Within r2SCAN + SOC, MgFeZn [Imma, #74] is found to have a magnetocrystalline anisotropy K of 0.37 MJ/m³ and a magnetocrystalline anisotropy energy of 0.11 meV per magnetic atom.
Within r2SCAN + SOC, V3GaN [Cmcm, #63] is found to have a magnetocrystalline anisotropy K of 0.098 MJ/m³ and a magnetocrystalline anisotropy energy of 0.012 meV per magnetic atom.
Within r2SCAN + SOC, Ta4CrMn [P4/mmm, #123] is found to have a magnetocrystalline anisotropy K of -0.53 MJ/m³ and a magnetocrystalline anisotropy energy of -0.31 meV per magnetic atom.
Sc3TaCo4 [Pmmm, #47] was studied in r2SCAN + SOC, where its magnetocrystalline anisotropy K equals 0.70 MJ/m³, its magnetocrystalline anisotropy energy equals 0.13 meV per magnetic atom, its anisotropy field equals 8.0 T, its magnetic hardness parameter κ equals 4.25 and its BH_max limit equals 10 kJ/m³.
Fe3Ni4Zn [Pmmm, #47] was studied in r2SCAN + SOC, where its magnetocrystalline anisotropy K equals 0.53 MJ/m³ and its magnetocrystalline anisotropy energy equals 0.043 meV per magnetic atom.
Zr4Co3Ni [Pmm2, #25] was studied in r2SCAN + SOC, where its magnetocrystalline anisotropy K equals 0.059 MJ/m³ and its magnetocrystalline anisotropy energy equals 0.016 meV per magnetic atom.
Cs2NaMoBr6 [Fm-3m, #225] was studied in r2SCAN + SOC, where its magnetocrystalline anisotropy K equals -0.0014 MJ/m³ and its magnetocrystalline anisotropy energy equals -0.0028 meV per magnetic atom.
Within r2SCAN + SOC, Cs3SrMn2Br9 [P-3m1, #164] is found to have a magnetocrystalline anisotropy K of -0.0023 MJ/m³ and a magnetocrystalline anisotropy energy of -0.0037 meV per magnetic atom.
Within r2SCAN + SOC, NaBa3RuIrO9 [P6_3mc, #186] is found to have a magnetocrystalline anisotropy K of 1.46 MJ/m³ and a magnetocrystalline anisotropy energy of 0.99 meV per magnetic atom.
Co3Sn2 [R-3m, #166] was studied in r2SCAN + SOC, where its magnetocrystalline anisotropy K equals -0.40 MJ/m³ and its magnetocrystalline anisotropy energy equals -0.065 meV per magnetic atom.
Within r2SCAN + SOC, HfFe2P2 [P-3m1, #164] is found to have a magnetocrystalline anisotropy K of 0.19 MJ/m³ and a magnetocrystalline anisotropy energy of 0.044 meV per magnetic atom.
Within r2SCAN + SOC, Ti2CrB6 [P6/mmm] is found to have a magnetocrystalline anisotropy K of -0.11 MJ/m³ and a magnetocrystalline anisotropy energy of -0.053 meV per magnetic atom.
Within r2SCAN + SOC, LiCmCl4 [I4_1/a, #88] is found to have a magnetocrystalline anisotropy K of 0.61 MJ/m³ and a magnetocrystalline anisotropy energy of 0.54 meV per magnetic atom.
Within r2SCAN + SOC, AcCrPoO6 [P-31c, #163] is found to have a magnetocrystalline anisotropy K of 0.11 MJ/m³ and a magnetocrystalline anisotropy energy of 0.088 meV per magnetic atom.
Fe6RhPd5 [Immm, #71] was studied in r2SCAN + SOC, where its magnetocrystalline anisotropy K equals 0.81 MJ/m³, its magnetocrystalline anisotropy energy equals 0.14 meV per magnetic atom, its anisotropy field equals 1.3 T, its magnetic hardness parameter κ equals 0.66 and its BH_max limit equals 468 kJ/m³.
Within r2SCAN + SOC, TiV2Ga [Cmcm, #63] is found to have a magnetocrystalline anisotropy K of 0.011 MJ/m³ and a magnetocrystalline anisotropy energy of 0.0040 meV per magnetic atom.